DFT results

formula, symmetry, case, method, remark, result
tetragonal Cu2BiScSe4, I-42m, -, vdW-DF3-opt2, -, direction-averaged hole mass m_h (harmonic mean) 0.608 m_0
triclinic CuAgCdSiSe2Te2, P1, -, PET-MAD-S 1.6 (machine-learned potential), -, K_0 51 GPa
orthorhombic Y2GaAl4Si, Amm2, -, r2SCAN, -, ρ 4.190 g/cm³; average nearest-neighbor distance ⟨d_NN⟩ 2.743 Å; unit-cell edge length a 4.553 Å; b-axis length 6.109 Å; cell parameter along the c axis 10.93 Å; average of the 12 shortest interatomic distances from the Y site 3.091 Å
monoclinic Sr2CaI6, C2/m, -, PET-OMat-S+D3(BJ) (machine-learned potential), without LO-TO splitting, highest phonon wavenumber at q = 0 (without LO–TO splitting) 183 cm-1
triclinic Lu4Sc2RhO12, P1, -, HSE06, -, computed electronic band gap 1.19 eV
trigonal Pb3Au2Zn2P4, P-3m1, "+2.4% shear, axes [11-20] and [0001]", r2SCAN, -, average nearest-neighbor distance ⟨d_NN⟩ 2.619 Å; d_min(Pb–first shell) 3.047 Å; longest Pb–neighbour distance in the first coordination sphere 3.603 Å
Cs2CeBr6, P-3m1, -, r2SCAN, -, elastic constant C33 20.12 GPa; elastic constant C44 3.90 GPa; Voigt-Reuss-Hill Poisson ratio ν_VRH 0.299
kyanite (Al2SiO5), -, "+3% strain along the [010] axis, no transverse cell relaxation", PBEsol, -, average electron effective mass 0.40 m_0